First-principles data

Q: What does HSE12s give for a (110)-oriented film of IrRh4 (about 8 Å thick ({210} on the underlying cubic axes), with Pt for the outermost Rh)?
A: The DOS near E_F (about ±0.2 eV) is 0.987 states/eV per atom.

Task: estimate the GGA-PBEsol result for CoNi4 (110) [I4/m] (7.8 Å film).
Answer: DOS near E_F (about ±0.2 eV) 1.401 states/eV per atom, spin polarization ratio near the Fermi energy -74.02 % and highest spin moment of any atom 1.783 Bohr magnetons

Task: estimate the r²SCAN result for Ta4NbC5 [I4/m].
Answer: DOS near E_F (about ±0.2 eV) 0.310 states/eV per atom

Task: estimate the GGA-PBEsol result for MgHfAs2 (11-20) [R-3m] (9.5 Å film).
Answer: DOS near E_F (about ±0.2 eV) 0.320 states/eV per atom

Task: estimate the MVS result for VWCr2 [Fm-3m].
Answer: DOS near E_F (about ±0.2 eV) 0.489 states/eV per atom and avg. Fermi velocity v_F 5.290 10⁵ m/s

Q: What does GGA-PBEsol give for Ti4RhAg [P4/mmm]?
A: The DOS near E_F (about ±0.2 eV) is 0.593 states/eV per atom, the VRH shear modulus G is 65.81 GPa, the E_VRH is 171.6 GPa, the elastic stiffness coefficient c11 is 245.5 GPa, the elastic stiffness coefficient c12 is 89.11 GPa and the elastic stiffness coefficient c13 is 119.2 GPa.

Q: What does HSE12+SOC give for HfZrMoZn (110) [P4mm] (4.8 Å film)?
A: The DOS near E_F (about ±0.2 eV) is 0.563 states/eV per atom.

Task: estimate the optB88-vdW result for NbWMo2 (100) [Immm] (6.3 Å film).
Answer: DOS near E_F (about ±0.2 eV) 1.053 states/eV per atom

Task: estimate the LDA result for Y3Cu4Zn2 (010) [C2/m] (6.4 Å film).
Answer: DOS near E_F (about ±0.2 eV) 0.697 states/eV per atom

Task: estimate the rVV10 result for a two-dimensional structure of Zr2TiSnTe8 [P2/m] (1 layer).
Answer: DOS near E_F (about ±0.2 eV) 0.348 states/eV per atom

Task: estimate the HISS+SOC result for HfNb2Si2 (100) [P4/mbm] (3.4 Å film).
Answer: DOS near E_F (about ±0.2 eV) 0.909 states/eV per atom

Task: estimate the HSE result for Y4CoPd (001) [C2/c] (5.1 Å film).
Answer: DOS near E_F (about ±0.2 eV) 0.521 states/eV per atom

Q: What does r²SCAN give for V5Se4 (101) [I4/m] (9.2 Å film) (remark: doubtful: the cells may differ in a second way, such as a distortion that only some of them made, so their differences needn't come from the stated change)?
A: The DOS near E_F (about ±0.2 eV) is 0.675 states/eV per atom.

Q: What does GGA-PBEsol give for PtNi3 (10-10) [R-3m] (6.0 Å film)?
A: The DOS near E_F (about ±0.2 eV) is 1.718 states/eV per atom, the spin polarization ratio near the Fermi energy is -70.41 % and the highest spin moment of any atom is 0.829 Bohr magnetons.

Task: estimate the HSE result for a (10-10) film of MgZrAl (about 14 Å thick (on the ordered crystal's own axes), with Ga for the outermost Al) (remark: doubtful: the average over energy may be far from the value at the Fermi level itself, and can even change the other way).
Answer: DOS near E_F (about ±0.2 eV) 0.632 states/eV per atom

Q: What does HSE give for the (10-10) surface of Hf3PtCu2Zn3 [P-62m] (17.7 Å film)?
A: The DOS near E_F (about ±0.2 eV) is 0.611 states/eV per atom.

Task: estimate the optB88-vdW result for Hf2MnRh (110) [P4/mmm] (8.9 Å film).
Answer: DOS near E_F (about ±0.2 eV) 0.771 states/eV per atom, spin polarization ratio near the Fermi energy -50.71 % and highest spin moment of any atom 2.165 Bohr magnetons

Task: estimate the r²SCAN result for a (010)-oriented film of Hf2S3 (about 11 Å thick, with Se for the outermost S).
Answer: DOS near E_F (about ±0.2 eV) 0.358 states/eV per atom

Q: What does HSE give for a (001)-oriented film of Ti2Nb (about 13 Å thick)?
A: The DOS near E_F (about ±0.2 eV) is 1.363 states/eV per atom.

Q: What does GGA-PBEsol give for a (010) film of RuSnSe (about 9 Å thick (on the ordered crystal's own axes), with Te for the outermost Se)?
A: The DOS near E_F (about ±0.2 eV) is 0.660 states/eV per atom.

Q: What does r²SCAN give for Sr2Ag3In6 (10-10) [P-62m] (7.3 Å film) (remark: doubtful)?
A: The DOS near E_F (about ±0.2 eV) is 0.363 states/eV per atom.

Task: estimate the r²SCAN+rVV10 result for ScNbC2 (11-20) [P6_3/mmc] (4.8 Å film).
Answer: DOS near E_F (about ±0.2 eV) 0.479 states/eV per atom

Task: estimate the HISS+SOC result for Ca2AuGa (110) [P4/mmm] (7.6 Å film).
Answer: DOS near E_F (about ±0.2 eV) 0.560 states/eV per atom

Task: estimate the HSE12s result for Co3Ni (100) [Pmmn] (4.0 Å film) (remark: doubtful: the cells may be in different spin or electronic states, so their differences needn't come from the stated change).
Answer: DOS near E_F (about ±0.2 eV) 0.274 states/eV per atom, spin polarization ratio near the Fermi energy 2.42 % and highest spin moment of any atom 2.296 Bohr magnetons